{"formula": "the reaction Rh(CH2CHCH2)3* → Rh(CH2CHCH2)2(CH2CHCH)* + H* on Rh(111) precovered with 7.6 CO per nm²", "case": "1.57 nm² cell", "xc": "harmonic transition-state theory on RPBE//rev-vdW-DF2", "remark": "any barrier to entering the layer is left out; may be too fast, as any rise to the separated fragments isn't counted", "log10 of the reactive sticking coefficient at 300 °C, neglecting site blocking by the layer": -12.6}
{"formula": "GaN", "sg": "P63mc, #186", "case": "ordered alloy with Ge substituting for 1 of 8 Ga atoms, wurtzite structure, neutral Ga7GeN8 cell of symmetry P3m1", "xc": "r2SCAN meta-GGA", "remark": "good to about 1 Å³", "volume change per Ge atom relative to the pure host [Å³]": 4.1}
{"formula": "low quartz (SiO2)", "case": "complex of a S atom occupying an O lattice site and a Hf atom occupying a Si lattice site, charge +1, spin 1/2, about C1 symmetry, nucleus: Si with 3 O at 1.60 Å and 1 S at 2.13 Å, 2.13 Å from the atom with the most spin", "xc": "DD-PBE0 on HSE06 geometries", "remark": "the isotropic part lacks core polarization", "²⁹Si Fermi contact term [MHz]": 27.5, "²⁹Si dipolar hyperfine coupling T (A∥ = a_iso + 2T) [MHz]": 0.60}
{"formula": "cubic GaAs", "case": "Na atom occupying a Ga lattice site, charge -1, spin 1/2, about C3v symmetry, nucleus: As with 4 Ga at 2.45 to 2.46 Å, 3.59 Å from the atom with the most spin, mean of 3 alike", "xc": "PBEsol on HSE06 geometries", "remark": "the isotropic part lacks core polarization; in a test radical the isotropic part was over 25% off the all-electron value", "⁷⁵As isotropic hfcc [MHz]": 23.7, "⁷⁵As anisotropic hyperfine constant b (A∥ = a + 2b) [MHz]": 17.0}
{"formula": "a-In–Ga–Zn–O with cation ratio In:Ga:Zn = 3:2:1", "case": "O atom (bonded to 2 In and 2 Zn; 3.80 Å from the defect) at an O vacancy (charge 0; the missing O was bonded to 2 In, 1 Ga and 1 Zn; nearest metals In at 1.7 Å, Ga at 1.8 Å, Zn at 2.2 Å, In at 2.4 Å and In at 3.4 Å)", "xc": "r2SCAN meta-GGA", "remark": "such values missed their lab check; a learned potential made the glass", "¹⁷O quadrupole coupling constant (C_Q) [MHz]": -1.73, "EFG tensor asymmetry": 0.67}
{"formula": "hydroxylated m-HfO2(-111) with 2.3 terminal OH, 2.3 bridging OH and 2.3 H2O per nm²", "case": "N atom (in C6H19HfN3; bonded to 2 C and Hf) of reacted Hf(NMe2)4 (split into C6H19HfN3 (with H from the slab, on Hf and O) and C2H7N (with H from the slab, with no bond to the surface)), coverage 0.76 per nm²", "xc": "r2SCAN ΔSCF on r2SCAN+rVV10 geometries", "remark": "not checked against measurements; other products may be lower", "N 1s binding energy shift relative to N bonded to 2 C and one Hf in gas-phase TDMAH [eV]": -0.53, "initial-state contribution to the N 1s core-level shift relative to N bonded to 2 C and Hf in gas-phase Hf(NMe2)4 [eV]": 0.45, "screening contribution ΔE_scr to the N 1s XPS shift from N with 2 C and one Hf as nearest neighbours in Hf(NMe2)4 vapour [eV]": -0.98}
{"formula": "Si0.5Ge0.5(100)-(2×1), with one Cl on each dimer atom", "case": "etch step (*Ge)GeCl3 + *Si-Cl → *Ge-*Si + GeCl4(g), where the two that stay were already bonded before the step (GeCl4 leaving, with a neighbour's Cl; once the site has reacted with 2 HCl), at the Ge that starts bonded to Cl at 2.15, Cl at 2.15, Cl at 2.16 and Ge at 2.49 Å, whose 2.49 Å bond breaks, 1.22 nm² cell", "xc": "HSE06-D3(BJ)//r2SCAN+rVV10", "remark": "includes the strain of a crowded layer; its k-points omit Γ, so the gap may be too wide; one random arrangement of the alloy", "calculated electronic band gap of the thin slab prior to the step, with surface states included [eV]": 2.06, "vacuum-aligned HOMO level of the starting slab [eV]": -6.66, "LUMO level of the slab before the etch step (E_vac = 0) [eV]": -4.60}
{"formula": "interstitial O near the interfaces of the Hf0.5Zr0.5O2/SiO2 stack on Si(001)", "case": "0.1 Å into the Si from interface 4, the lower (001) face of Si against SiO2, bonded to 2 Si at charge 0, bonded to 2 Si at charge -2, Fermi level at the VBM of Si, against O2 molecules", "xc": "HSE06 hybrid DFT", "remark": "one site in one model; not converged with the cell's size; its depth differs with its charge; not checked against measurements", "defect formation energy in charge state -2 [eV]": -0.22}
{"formula": "1T-HfS2", "case": "Rh atom occupying a Hf lattice site, in the growth that favours it most, with chemical potentials relative to the elements of -1.17 eV for Rh and -4.82 eV for Hf", "xc": "r2SCAN+rVV10 with HSE06 band edges", "remark": "the defect may not keep this charge in a larger cell; not checked against measurements", "formation energy in the +1 charge state with the Fermi level at the valence band maximum [eV]": 1.88}
{"formula": "amorphous indium zinc oxide with an atomic In:Zn ratio of 2:1", "case": "O atom (neighbours Zn at 1.99 Å (which has 4 O), In at 2.10 Å (5 O), In at 2.15 Å (5 O)), defect-free, quenched sample 1, 1 eV broadening, energy scale calibrated to ZnO's measured peak", "xc": "r2SCAN with half a core hole", "remark": "such values missed their lab check; a learned potential made the glass", "X-ray absorption onset E_onset at the O K edge (0.25 Mb criterion) [eV]": 530.71, "O K-edge absorption centroid position in the 528–548 eV window [eV]": 538.30, "X-ray absorption peak energy E_p (O K edge, 1st of 4 peaks) [eV]": 533.2, "energy position of oxygen K-edge XANES peak 2 of 4 [eV]": 535.7, "position of the 3rd of 4 oxygen K-edge X-ray absorption peaks [eV]": 539.3, "oxygen K-edge absorption peak energy (4th of 4 peaks) [eV]": 546.3}
{"formula": "heavily Si-doped diamond (Fd-3m, doping concentration 1.4 × 10²¹ cm⁻³, 0.781% of C lattice sites)", "case": "periodic array of neutral dopants, at the undoped r2SCAN lattice, no spin-orbit coupling", "xc": "HSE06 on r2SCAN geometries", "remark": "not checked against measurements", "ΔE_V on doping (host-core aligned) [eV]": 0.071, "valence-band-edge spectral weight after doping [%]": 96, "Si contribution to the valence band maximum [%]": 2.1, "shift of the conduction band minimum on doping, referenced to the host atomic cores [eV]": -0.031, "retained spectral weight at the conduction band minimum (CBM) [%]": 98, "CBM weight on Si [%]": 2.6}
{"formula": "isolated Cl adatom on the bare RuAl(110) surface", "xc": "rev-vdW-DF2", "nearest-neighbour distance to Al at the saddle point for the most facile hop [Å]": 2.37, "Δz from the clean surface's topmost atom, at the saddle point of the hop with the lowest activation energy [Å]": 2.04, "Bader charge at the saddle point for the most favorable hop [e]": -0.68, "size of the adatom's Hirshfeld spin moment at the activated state of the easiest hop [μB]": 0.00}
{"formula": "Zn2SiO4 in the amorphous state", "case": "reaction Si-O + H2 → Si-H + H-O of one molecule with one Si-O bond, at the bond with the lowest transition state found", "xc": "r2SCAN+rVV10", "remark": "barely checked against measurements; a learned potential made the glass; probably about 0.2 eV too low, to judge by coupled cluster on molecules; the search is unsure in glasses with a metal; reducing the cations instead may be far more favourable; a higher saddle may lie on the way; includes the molecule's move from another atom, where it may react more easily", "E_act with respect to the molecule's most favorable state next to the bond [eV]": 1.19}
{"formula": "atomic Cl adsorbed on Si-terminated IrSi(011) (axes b < a < c) precovered with 19.1 Ir per nm²", "case": "1.57 nm² cell", "xc": "rev-vdW-DF2", "shortest adsorbate-to-substrate Cl–Ir bond distance [Å]": 2.33}
{"formula": "H elimination from adsorbed CH3CHCH2 to adsorbed CH2CHCH2 on Si-terminated PtSi(011) (lattice axes b < a < c) carrying 15.8 preadsorbed Si/nm²", "case": "1.58 nm² cell", "xc": "harmonic transition-state theory on rev-vdW-DF2", "remark": "this method missed its lab check on clean surfaces' barriers; the surface itself rearranges; the layer rearranges into a lower form than its reference; an adsorbed state may be short-lived; the barrier may be too high, as the path starts above the reactants' lowest state; the search may have missed a lower arrangement of the layer", "base-10 logarithm of the per-site reverse rate constant in s⁻¹ at 300 °C and unit coverages": -1.2}
{"formula": "gas-phase abstraction Ni(Me-amd)2 + H → Ni(CH3NC(CH2)NCH3)(Me-amd) + H2", "case": "Me-amd: N,N'-dimethylacetamidinate", "xc": "ωB97M-V//ωB97X-D3(BJ)", "remark": "this method missed its lab check on activation energies", "activation enthalpy ΔH‡ at 298 K for the doublet pathway from isolated reactants [kJ mol⁻¹]": 31.7}
{"formula": "WCl5 adsorbed at the hydroxylated (111) facet of bixbyite-structured In2O3 bearing 3.4 bridging OH groups per nm²", "case": "coverage 0.56 per nm², intact", "xc": "r2SCAN+rVV10", "remark": "the gap nearly closes, so it's sensitive to the cell and method; a bond of the surface opens", "net atoms-in-molecules (Bader) charge on the adsorbate [e]": -0.46, "shift in the local vacuum level above the surface upon adsorption [eV]": 1.46, "size of the Hirshfeld-partitioned spin moment on the adsorbed species [μB]": 1.02}
{"formula": "a-In–Ga–Zn–O with cation ratio In:Ga:Zn = 3:1:2", "case": "O atom (of a hydroxyl; neighbours Zn at 1.92 Å (which has 4 O), Zn at 2.03 Å (5 O), Zn at 2.15 Å (4 O); H at 0.973 Å; 0.97 Å from the defect) at interstitial H (charge +1; as a hydroxyl; nearest metals Zn at 2.4 Å, Zn at 2.5 Å, Zn at 2.7 Å, Zn at 2.8 Å and Ga at 3.1 Å), 1 eV broadening, energy scale calibrated to ZnO's measured peak", "xc": "r2SCAN with half a core hole", "remark": "such values missed their lab check; a learned potential made the glass", "X-ray absorption onset E_onset at the O K edge (0.25 Mb criterion) [eV]": 534.56, "O K-edge absorption centroid position in the 528–548 eV window [eV]": 540.14, "X-ray absorption peak energy E_p (O K edge, 1st of 2 peaks) [eV]": 538.1, "energy position of oxygen K-edge XANES peak 2 of 2 [eV]": 542.2}
{"formula": "third transition state in the aqueous cleavage of the Si-Si bond of SiH(OSiH3)(SiH3)-SiH3 (a cluster model of silicon's native oxide) by water (helped by H3PO4)", "case": "3 further explicit waters, etchant at 1 mol/L, associative path; at this point: 2 H transfers", "xc": "ωB97M-V/SMD//B3LYP-D4", "IAO atomic charge at the Si centre [e]": 1.19, "leaving Si atom charge (IAO) [e]": -0.10}
{"formula": "single interstitial Ir atom in a-Y2Si2O7", "case": "charge -1, Fermi level at mid-gap, mean over cells' lowest sites", "xc": "PBEsol on r2SCAN geometries", "remark": "not checked against measurements; a learned potential made the glass; the glass settled further in some cells", "solution energy with bulk iridium as the reference state [eV]": 4.58, "solution energy with a gas-phase Ir atom as reference [eV]": -3.80}
{"formula": "rutile GeO2", "sg": "P42/mnm, #136", "case": "Cu atom occupying a Ge lattice site, charge -2, spin 1/2, about C2h symmetry, nucleus: O with 2 Ge at 1.82 to 1.83 Å and 1 Cu at 1.95 Å, 1.95 Å from the atom with the most spin, mean of 2 alike", "xc": "HSE06 hybrid DFT", "isotropic part of the ¹⁷O hyperfine tensor [MHz]": -54.8, "A_dip(¹⁷O) (A∥ = A_iso + 2A_dip) [MHz]": -10.6, "¹⁷O NQCC [MHz]": 7.40, "asymmetry parameter of the electric-field-gradient (EFG) tensor": 0.81, "Voronoi spin population of the atom [electrons]": 0.057, "integrated s spin density inside the atomic PAW sphere [electrons]": 0.006}
{"formula": "amorphous gallium zinc oxide with an atomic Ga:Zn ratio of 5:1", "case": "Ga atom (neighbours O at 1.79, 1.84, 1.84 and 1.89 Å; nearest metal Ga at 2.83 Å), defect-free, quenched sample 8", "xc": "r2SCAN meta-GGA", "remark": "not checked against measurements; a learned potential made the glass", "Ga 1s binding energy shift in the initial-state approximation, relative to the Ga mean in the pristine film [eV]": -0.40}
{"formula": "Ga2O3 in the amorphous state", "case": "O atom (bonded to 3 Ga; 3.65 Å from the defect) at an O vacancy holding two H (charge 0; as two H on metals; the missing O was bonded to 3 Ga; nearest metals Ga at 1.9 Å, Ga at 2.2 Å, Ga at 2.6 Å, Ga at 2.7 Å and Ga at 2.9 Å)", "xc": "r2SCAN meta-GGA", "remark": "such values missed their lab check; a learned potential made the glass", "¹⁷O quadrupole coupling constant (C_Q) [MHz]": 4.82, "EFG tensor asymmetry": 0.54}
{"formula": "hydroxylated anatase TiO2(001), with 4.7 terminal OH per nm²", "case": "N atom (bonded to N and C) of intact adsorbed benzotriazole, coverage 0.78 per nm²", "xc": "r2SCAN ΔSCF on r2SCAN+rVV10 geometries", "remark": "not checked against measurements; the real surface's full reconstruction is left out", "core-level N 1s binding-energy shift (relative to N bonded to N and C in gaseous benzotriazole) [eV]": 0.12, "initial-state part of the N 1s shift (relative to N bonded to N and C in gaseous benzotriazole) [eV]": 1.48, "final-state (screening) part of the N 1s shift (relative to N bonded to N and C in gaseous benzotriazole) [eV]": -1.36}